Computed values

H-atom loss on electron ionization of gaseous InH(NH3) (products: In(NH3)⁺ + H + 2 e⁻) by CCSD(T)//ωB97X-D3(BJ) (remark: not checked against measurements) -> 0 K thermochemical threshold energy 7.48 eV
Cl-loss channel forming CHF2⁻ in DEA to gaseous CHF2Cl by CCSD(T)//ωB97X-D3(BJ) (remark: not checked against measurements) -> 0 K thermochemical threshold energy 2.94 eV
gas-phase dissociative electron attachment e⁻ + RhCp(CO)2 → RhCp(CO)⁻ + CO by B2GP-PLYP-D3(BJ)//ωB97X-D3(BJ) (remark: not checked against measurements) -> 0 K thermochemical threshold energy 0.89 eV
process e⁻ + CoCl2(NH2) → CoCl2⁻ + NH2 (DEA, gas phase) by ωB97M-V//ωB97X-D3(BJ) (remark: not checked against measurements) -> 0 K thermochemical threshold energy -1.29 eV
fragmentation of gaseous HC3N into NCC and CH⁻ upon electron capture, parent molecule: cyanoacetylene by ωB97M-V//ωB97X-D3(BJ) (remark: not checked against measurements) -> 0 K thermochemical threshold energy 7.90 eV
gas-phase dissociative ionization e⁻ + InMe(NHMe) → InMe⁺ + NHMe + 2 e⁻ by r2SCAN-D4//ωB97X-D3(BJ) (remark: not checked against measurements) -> 0 K thermochemical threshold energy 8.58 eV
gas-phase dissociative ionization e⁻ + GeMe3(CH2Ph) → GeMe3 + CH2Ph⁺ + 2 e⁻ by r2SCAN-D4//ωB97X-D3(BJ) (remark: not checked against measurements) -> 0 K thermochemical threshold energy 10.03 eV
the gas-phase dissociative ionization e⁻ + CF2Cl → CF2⁺ + Cl + 2 e⁻ by r2SCAN-D4//ωB97X-D3(BJ) (remark: not checked against measurements) -> 0 K thermochemical threshold energy 13.48 eV
gas-phase dissociative ionization e⁻ + BMeCl2 → BCl2⁺ + CH3 + 2 e⁻ by r2SCAN-D4//ωB97X-D3(BJ) (remark: not checked against measurements) -> 0 K thermochemical threshold energy 11.65 eV
gas-phase electron-impact dissociative ionization MoF3 + e⁻ → F⁺ + MoF2 + 2e⁻ by r2SCAN-D4//ωB97X-D3(BJ) (remark: not checked against measurements) -> 0 K thermochemical threshold energy 23.00 eV
gas-phase dissociative ionization e⁻ + Si(OtBu)2 → Si(OtBu)⁺ + OtBu + 2 e⁻ by ωB97M-V//ωB97X-D3(BJ) (remark: not checked against measurements) -> 0 K thermochemical threshold energy 10.53 eV
gas-phase dissociative electron attachment e⁻ + ZnEt2(OMe2) → ZnEt(OMe2)⁻ (as loosely held pieces) + C2H5 by PBE0-D3(BJ)//ωB97X-D3(BJ) (remark: not checked against measurements) -> 0 K thermochemical threshold energy 2.01 eV
O-loss channel forming OsF⁻ in DEA to gaseous OsOF by ωB97M-V//ωB97X-D3(BJ) (remark: not checked against measurements) -> 0 K thermochemical threshold energy 4.29 eV
gas-phase dissociative ionization e⁻ + Mo(allyl)(CO)2 → Mo(allyl)(CO)⁺ + CO + 2 e⁻ by ωB97M-V//ωB97X-D3(BJ) (remark: not checked against measurements; far from the other functionals; a ground state's spin is unsure) -> 0 K thermochemical threshold energy 7.93 eV
the gas-phase dissociative electron attachment e⁻ + Ru(allyl)I → RuI + allyl⁻ by PBE0-D3(BJ)//ωB97X-D3(BJ) (remark: not checked against measurements) -> 0 K thermochemical threshold energy 2.73 eV
the gas-phase dissociative ionization e⁻ + ZrF4(py) → ZrF3(py)⁺ + F + 2 e⁻, py: pyridine by B2GP-PLYP-D3(BJ)//ωB97X-D3(BJ) (remark: not checked against measurements) -> 0 K thermochemical threshold energy 12.11 eV